DFT results

When boron-doped wurtzite AlN (8.33% of cation sites) ((0001) growth plane, +3% biaxial strain, disorder represented by a single quasi-random Al₄₄B₄N₄₈ supercell) is calculated with HSE06 on r²SCAN+rVV10 geometries (remark: this method missed its lab check), the computed bandgap energy (counting any defect levels) is 5.10 eV.
When the 13 O atoms (those within 4 Å of the defect) at an O vacancy (charge 0; the missing O was bonded to 3 In and 1 Zn; nearest metals In at 1.5 Å, In at 2.0 Å, In at 2.4 Å, Zn at 2.5 Å and Zn at 3.1 Å) in amorphous InGaZnO4 is calculated with r²SCAN (remark: not checked against measurements; a learned potential made the glass), the average initial-state O 1s core-level binding energy shift relative to the same atoms in the defect-free structure is 0.09 eV.
When gaseous S2Cl2 (name: disulfur dichloride) is calculated with ωB97X-D3(BJ), the harmonic vibrational frequency of mode 1 of 6 (ascending order) is 94 cm-1, the harmonic vibrational frequency of mode 2 of 6 (ascending order) is 214 cm-1, the harmonic vibrational frequency of mode 3 of 6 (ascending order) is 255 cm-1, the harmonic vibrational frequency of mode 4 of 6 (ascending order) is 505 cm-1, the harmonic vibrational frequency of mode 5 of 6 (ascending order) is 516 cm-1 and the harmonic vibrational frequency of mode 6 of 6 (ascending order) is 568 cm-1.
We ran r²SCAN+rVV10 on one He atom in glassy Ga₂O₃ (diffusion bottleneck of a single cell, in an Ga4O4 ring, centered 1.83 Å from the closest atom of the guest-free glass, closest contact d(He–O) = 2.00 Å) (remark: not checked against measurements; a learned potential made the glass) and found that its energy barrier for permeation from the gas phase to the highest saddle point on the most favourable path through the glass is 1.36 eV, its migration barrier from the lowest-energy site to the highest saddle point on the most favorable path through the glass is 1.14 eV and its permeation-barrier zero-point correction ΔE_ZPE is 0.09 eV.
We ran harmonic transition-state theory on r²SCAN+rVV10//rev-vdW-DF2 on the dissociation step H₂(a) → 2 H(a) over Mo(110) with an adlayer of 1.7 (CH₃)₃CN per nm² (supercell area of 1.75 nm²) (remark: the same calculation in rev-vdW-DF2 missed its lab check on clean surfaces' barriers) and found that its log10 of the site-normalized backward rate constant in s⁻¹ at unit coverages, 300 °C is 2.7 and its log10 of the reactive sticking coefficient at 300 °C, neglecting site blocking by the layer is 0.0.
When gaseous B(OH)3 (name: trihydroxyborane) is calculated with ωB97X-D3(BJ), the Hirshfeld charge on B is 0.31 e and the Hirshfeld charge on each OH ligand is -0.10 e.
We ran transition-state theory on optB88-vdW//r²SCAN+rVV10 on MoO2Cl2 adsorbed on a full inhibitor layer of butanal (bound by butanal → C4H7O* + ½ H2; 5.6 per nm²) on clean TiN(100) (surface cell area 1.78 nm²) (remark: not checked against measurements; it binds more strongly between the inhibitors; its electronic state is in doubt; rates may be too high at low temperature; with estimated vibrations) and found that its Arrhenius activation energy of molecular desorption at 400 °C is 0.61 eV, its log10 of the molecular desorption rate constant in s⁻¹ at 250 °C is 10.5, its log10 of the molecular desorption rate constant in s⁻¹ at 400 °C is 11.9 and its log10 of the molecular desorption rate constant in s⁻¹ at 550 °C is 12.7.
We ran r²SCAN+rVV10 on the reaction HfCl4 → HfCl3* + Cl* at a full inhibitor layer of methanethiol (bound by MeSH → CH3S* + ½ H2; 8.1 per nm²), less one molecule per cell, on clean (110) facet of W (surface cell area 1.48 nm²) (remark: an unconfirmed saddle; other bonds change too; the inhibitors move aside, over an unknown barrier; the reference layer relaxed to a lower form) and found that its reacting Hf–Cl bond distance at the saddle point is 3.68 Å and its reacting Cl–W bond distance at the saddle point is 2.56 Å.
We ran r²SCAN + T-matrix and Boltzmann transport on S substituting for N in wurtzite GaN (q = +1, defect density 1×10²⁰ cm⁻³, without phonon-carrier scattering) (remark: this method missed its lab check on dopants that give free carriers; the defect's scattering is probably a little low) and found that its mean phonon-defect scattering rate τ⁻¹ at a frequency of 1 THz is 0.019 ns⁻¹, its mean phonon-defect scattering rate τ⁻¹ at a frequency of 1.5 THz is 0.12 ns⁻¹, its mean phonon-defect scattering rate τ⁻¹ at a frequency of 2 THz is 0.49 ns⁻¹, its mean phonon-defect scattering rate τ⁻¹ at a frequency of 3 THz is 6.6 ns⁻¹, its mean phonon-defect scattering rate τ⁻¹ at a frequency of 4 THz is 76 ns⁻¹ and its mean phonon-defect scattering rate τ⁻¹ at a frequency of 6 THz is 39 ns⁻¹.
We ran PBEsol on interstitial nitrogen atom at the 1/2⟨110⟩ edge dislocation in cubic Cu in Fm3̄m, cubic (slip vector 1/2⟨110⟩ on (111), line sense along ⟨112⟩, one defect per 8.7 Å of dislocation length) and found that its N nearest-neighbour distance at the dislocation core is 1.89 Å, its q_Löwdin(N) at the dislocation core is -1.28 e, its separation between the most favourable binding site and the centre of the dislocation core is 5.7 Å and its excess Voronoi cell volume at its preferred segregation site in the solute-free core is 4.5 %.
When the reaction Ru(PhEt)(Et-chd) → C16H21Ru* + H* (by C-H scission; Ru(PhEt)(Et-chd) = (1-ethyl-1,4-cyclohexadiene)(ethylbenzene)ruthenium) on Cu native-oxide surrogate, Cu₂O(100) with 5.6 bridging OH per square nanometer (surface cell area 1.43 nm²) is calculated with r²SCAN+rVV10 (remark: not checked against measurements), the reaction energy before product desorption, relative to the separated reactants is 0.00 eV.
When β-phase Ga₂O₃ (C2/m) at a doping level of 3.2×10²¹ cm⁻³ (Si substituting for 8.33% of the Ga atoms) (neutral dopants periodically arranged on sites with 4-fold oxygen coordination, undoped lattice constants from r2SCAN, SOC omitted) is calculated with HSE06 on r²SCAN geometries (remark: this method missed its lab check), the computed doping-induced change in the separation of the host-like conduction and valence band edges is -0.288 eV.
When the etch step (*N)3Si(NH2) + HF(g) + H2O(g) → (*N)2SiF(NH2) + *NH + H2O(g) (HF breaking the Si-N back bond, with H2O as the proton's relay) on amorphous Si₃N₄ with NH₂ and NH surface densities of 4.3 and 4.3 nm⁻² (Si site, reactant r(Si-N) = 1.73, 1.73, 1.79, 1.79 Å, rupture of the 1.79 Å bond, A_cell = 1.16 nm²) is calculated with r²SCAN+rVV10 (remark: one patch of a glass that a learned potential made; one site of one small amorphous model; the surface is metastable, as it has a lower form), the zero-point energy correction to the barrier relative to the adsorbed reactant is 0.03 eV, the ZPE(TS) − ZPE(separated reactants) is 0.21 eV and the ZPE contribution to E_coads of both molecules before reaction is 0.19 eV.
We ran r²SCAN + Boltzmann transport with a constant relaxation time on LiB in P63/mmc (r2SCAN structure) (remark: this method missed its lab check on Hall coefficients for a constant mean free path; the lattice has imaginary phonons at 295 K in one or more functionals; the mean Hall coefficient's sign depends on the scattering that is assumed; so anisotropic that a polycrystal's value can lie far from the mean) and found that its ordinary low-field Hall coefficient RH for B ∥ a at 295 K (negative for electrons) is 1.09 ×10⁻¹⁰ m³/C, its normal Hall coefficient at 295 K in a weak magnetic field parallel to c (negative for n-type conduction) is 7.88 ×10⁻¹⁰ m³/C and its ordinary RH at 295 K (low-field limit, directional average, negative if electron-like) is 3.35 ×10⁻¹⁰ m³/C.
We ran rev-vdW-DF2 on the SiCl₄/TiSi₂(021) adsorption system (C49 phase, Si outermost layer, axes ordered a < c < b) (remark: this method missed its lab check on binding energies) and found that its harmonic-oscillator adsorption free energy at 10 Pa, 200 °C is 0.82 eV, its harmonic-oscillator adsorption free energy at 10 Pa, 300 °C is 1.05 eV and its harmonic-oscillator adsorption free energy at 10 Pa, 400 °C is 1.28 eV.
We ran LDA on wurtzite GaN with B on 4.17% of the cation sites (stress-free, one quasi-random Ga46B2N48 cell, single domain) (remark: not checked against measurements) and found that its e33 is 0.78 C/m2, its e31 is -0.45 C/m2, its e15 is -0.30 C/m2 and its effective e31 of a clamped film is -0.64 C/m2.